Calculated properties

We ran HSE06 hybrid DFT on P on Se's site in 2H-WSe2 in P63/mmc (remark: shallow levels aren't counted) and found that its most positive stable net charge is 0 e and its minimum stable charge is -1 e.
When a randomly substituted solid solution of Mn0.25Ru0.75Si in P213 is calculated with r2SCAN meta-GGA, the volume is 12.8 A^3/atom.
We ran r2SCAN meta-GGA on a random alloy of V0.5La0.5Pd3 in Pm-3m and found that its ΔHf is -0.51 eV per atom.
We ran r²SCAN+rVV10 with HSE06 band edges on a Dy dopant on a Ge site in rhombohedral GeTe (in the growth limit that most favours this defect) (remark: further charges may be stable) and found that its energy of formation for net charge +1 with the electron chemical potential at the VBM is 0.74 eV and its energy of formation for net charge 0 with the electron chemical potential at the VBM is 1.46 eV.
We ran r²SCAN+rVV10 on a random alloy of Hg0.5Mn0.5Se in F-43m and found that its average magnitude of the local Mn spin moment (atomic spheres) is 4.24 μ_B.
We ran HSE06 hybrid DFT on the BaSr3Zr4O12 (010) surface in Pm (terminated by Sr2O2 over 2 O, from the bulk band edges) and found that its electron affinity (EA) is -0.06 eV.
When the ordered InAs0.25P0.75 (010) surface in Amm2 (terminated by In2P2 over In2AsP, from the bulk band edges) is calculated with HSE06 hybrid DFT, the ionization potential is 5.45 eV.
When a neutral Zr vacancy in Zr3Ti2Ga3 in P63/mcm (Zr-rich) is calculated with r2SCAN meta-GGA, the formation enthalpy is 3.76 eV.
We ran r²SCAN with HSE06 band edges on Si on Be's site in BeZnSi2As4 in I-4 (remark: further charges may be stable) and found that its double donor level (+2/+1) above Ev is 1.12 eV, its double donor level (+2/+1) below Ec is 0.64 eV, its donor level (+1/0) above Ev is 1.42 eV and its donor ionization energy (+1/0) is 0.34 eV.
We ran r²SCAN+U on the Fe2(SeO3)3 (10-10) surface in P63/m (terminated by O over Se and 2 O) and found that its outward displacement of the outermost O atoms relative to the slab centre is -0.33 Å.
We ran r²SCAN+rVV10 on BaMnBiF in P4/nmm and found that its volume is 25.1 A^3/atom.
We ran r2SCAN meta-GGA on CeAgAu in P-6m2 and found that its magnetic moment is 0.46 μB/atom.
When an Ag interstitial in Ag4P2S7 in C2/c is calculated with HSE06 hybrid DFT, the transition level (+1/-1) above Ev is 1.81 eV and the transition level (+1/-1) below Ec is 1.09 eV.
We ran r2SCAN meta-GGA on the (11-20) surface of BiScO3 in R3c (ending in O over O and O) and found that its E − E_VBM of occupied surface states is 0.48 eV, its offset of the empty surface band minimum below the bulk CBM is 0.18 eV and its average surface stress (fxx + fyy)/2 (positive in tension) is 1.0 N/m.
When the Sr4RhTaO8 (110) surface in Cmmm (terminated by a half-occupied layer of Rh over Sr) is calculated with r2SCAN meta-GGA, the E_surf is 1.35 J m-2.
We ran r²SCAN+U on the (001) surface of Ba2CoF6 in I4/mmm (ending in CoF2 over F, from the bulk band edges) and found that its ionization potential is 5.28 eV.
We ran r²SCAN with HSE06 band edges on a vacant Al site in BaAl4S7 in Pmn21 (4b position, fractional coordinates 0.25, 0.18, 0.42) and found that its number of unpaired spins in charge state +3 is 0.00, its number of unpaired spins in charge state +2 is 1, its number of unpaired spins in charge state +1 is 0.00, its number of unpaired spins in charge state -1 is 0.00 and its number of unpaired spins in charge state -3 is 0.00.
When a pair made of an interstitial H atom and a vacant O site in A-type La2O3 is calculated with HSE06 hybrid DFT (remark: a level of v_O(-1) may be missing), the binding energy of the complex for Va_O′ + H_i′ -> (Va_O-H_i)′′ (positive = bound) is 0.13 eV.
We ran r²SCAN with HSE06 band edges on a Eu dopant on a Bi site in DyBi2O4I in P4/mmm (remark: further charges may be stable) and found that its zero-phonon line energy E_ZPL for capture of a hole by the defect with charge -1 is 1.62 eV, its relaxation energy for hole capture in charge state -1 is 0.36 eV, its average vibrational quantum for hole capture by a center of charge -1 is 48 meV, its Huang–Rhys factor S (lower bound, hole capture, q = -1) is 7.4, its classical NMP hole-capture barrier (initial charge state -1) is 1.12 eV and its emission maximum assuming radiative hole capture by a center of charge -1 is 1.26 eV.
We ran HSE06 hybrid DFT on the rhombohedral perovskite LaGaO3 (11-20) surface (terminated by 2 O over O, from the bulk band edges) and found that its electron affinity (EA) is 1.91 eV.
We ran r²SCAN+rVV10 on the KAgSe (001) surface in P4/nmm (terminated by K over Se) and found that its calculated surface band gap is 0.91 eV.
When a K dopant on a Ba site in Ba2LaAg5S6 in C2/m (in the growth limit that most favours this defect) is calculated with r²SCAN with HSE06 band edges, the formation energy (EF = Eg/2) is -0.29 eV.
We ran r²SCAN with HSE06 band edges on an Yb dopant on an Ag site in AgZn2AlSe4 in I-42m and found that its number of unpaired spins in charge state +2 is 1 and its number of unpaired spins in charge state +1 is 0.00.
When the Au2SnF8 (1-11) surface in P-1 (terminated by F over F and AuF, from the bulk band edges) is calculated with HSE06 hybrid DFT, the ionization potential is 9.87 eV.
When K3Mn2O8 in R-3m is calculated with r2SCAN meta-GGA, the volume is 15.4 A^3/atom.
When a neutral vacant P site in Pd3P2S8 in P-3m1 (under phosphorus-rich conditions) is calculated with r²SCAN+rVV10 (remark: ends as S on P's site beside a vacancy of S), the formation enthalpy is 2.44 eV.
When a pair made of a vacant O site and a C dopant on an O site in bixbyite In2O3 in Ia-3 is calculated with r2SCAN meta-GGA (remark: the host may rearrange around C_O–v_O(+4)), the binding energy of the complex for C_O•• + Va_O•• -> (C_O-Va_O)•••• (positive = bound) is -0.09 eV.
We ran r2SCAN meta-GGA on the (0001) surface of CaAuAs in P63/mmc (ending in half a plane of Ca over AuAs) and found that its outward displacement of the outermost Ca atoms relative to the slab centre is -0.49 Å.
We ran r2SCAN meta-GGA on dilute-limit Cr incorporation in L12 Mn3Ir (remark: it replaces Mn; with a chemical potential of -0.23 eV for the replaced atom) and found that its dissolution energy from the elemental solute is -0.10 eV.
When a neutral vacant Ca site in CaLaPt in F-43m (under calcium-rich conditions) is calculated with r2SCAN meta-GGA, the formation enthalpy is 0.49 eV.
We ran r²SCAN with HSE06 band edges on a Cl interstitial in Ca(OH)Cl in P63mc and found that its number of unpaired spins in charge state +1 is 0.00, its number of unpaired spins in charge state 0 is 1 and its number of unpaired spins in charge state -1 is 0.00.
When the Ba2SnS3F2 (001) surface in Pnma (terminated by 2 S over a half-occupied layer of Ba and S, from the bulk band edges) is calculated with HSE06 hybrid DFT, the electron affinity (EA) is 2.02 eV.